crystal  symmetry  theory  remark  ΔH_mix relative to Tl2GeCl3I3 (R3m) and In2GeCl3I3 (R3m) [meV per atom]
InTlGeCl3I3  R3m, No. 160  PET-OMat-S (machine-learned potential)  doubtful: the cell and its end members may not have kept one structure  -0.409